Computed values

Ca4Mg3H14 [P-62m] by DFT (r2SCAN) -> electron band mass 1.10 m_e
Cs1 Se2 Ti1 [#15] by r2SCAN+rVV10 -> electron band mass 1.90 m_e
Ac1 Bi2 O6 Tl1 [#146] by DFT (r2SCAN) -> electron band mass 3.10 m_e
F13 Li1 Sb4 [#82] by DFT (r2SCAN) -> electron band mass 2.30 m_e
Ba5 Fe4 S11 [#31] by r2SCAN+rVV10 -> electron band mass 11.00 m_e
Ag2HgSiSe4 [I-42m] by r2SCAN+rVV10 -> electron band mass 0.09 m_e
C2H4K2N2O5 [P21/c] by r2SCAN+rVV10 -> electron band mass 11.00 m_e
Ba1 Na1 Sb1 Se3 [#14] by r2SCAN+rVV10 -> electron band mass 0.47 m_e
RbSrAsS4 [P21/m] by r2SCAN+rVV10 -> electron band mass 0.91 m_e
lacunar spinel GaV4Se8 [#216] by hybrid DFT (HSE06) -> electron band mass 4.40 m_e
Ba1 F12 Fe3 Tl2 [#12] by r2SCAN+U -> electron band mass 44.00 m_e
C14H34N12O12S4 [#2] by r2SCAN+rVV10 -> electron band mass 30.00 m_e